Simulation summary

amorphous Si0.7Hf0.3O2 on GaN; r2SCAN (remark: a learned potential made the glass); dielectric layer mass density: 3.711 g/cm3; insulator's high-frequency relative permittivity ε_∞: 2.463